First-principles data

Q: What does DFT (LDA) give for ordered Sn0.5Si0.25Ge0.25 (#186) (remark: doubtful: it includes the strain energy of another functional's geometry)?
A: The mixing energy relative to SnGe and SnSi in the P63/mmc structure is 4.982 meV per atom.

Task: estimate the DFT-HSE06 result for Sn4Si3Ge (P3m1) (remark: doubtful: it includes the strain energy of another functional's geometry).
Answer: mixing energy relative to SnGe and SnSi in the P63/mmc structure 3.283 meV per atom

Q: What does OFR2 give for ordered Sn0.5Si0.125Ge0.375 (#156) (remark: doubtful: it includes the strain energy of another functional's geometry)?
A: The mixing energy relative to SnGe and SnSi in the P63/mmc structure is 2.567 meV per atom.